amorphous MoO3 with 4.1 OH per nm² (a model of molybdenum's native oxide) versus methylated amorphous SiO2 (a model of SiOCH), with 2.8 Si-CH3 and 1.4 OH per nm², initial uptake of tricarbonyl(2,3-dimethylbutadiene)ruthenium with no inhibitor, 10 Pa precursor partial pressure
functional: transition-state theory on optB88-vdW//r2SCAN+rVV10 (no better than guessing on published processes)
remark: r2SCAN+rVV10 missed its lab check on sticking probabilities; first steps on ideal surfaces, not a film's selectivity; one patch of a glass that a learned potential made; the limits are for a further step that takes 1 s or no time; the slab may have a lower form; this approach missed its lab check on selectivity; uptake on SiOCH may be too low; uptake on oxidised Mo is rough
lower limit of log10 of the uptake rate on oxidised Mo over that on SiOCH at 150 °C: 5.9
lower limit of log10 of the uptake rate on oxidised Mo over that on SiOCH at 250 °C: 5.0
lower limit of log10 of the uptake rate on oxidised Mo over that on SiOCH at 350 °C: 4.4
upper bound on log10(r_ox-Mo/r_SiOCH) at 150 °C: 8.8
upper bound on log10(r_ox-Mo/r_SiOCH) at 250 °C: 9.2
upper bound on log10(r_ox-Mo/r_SiOCH) at 350 °C: 8.9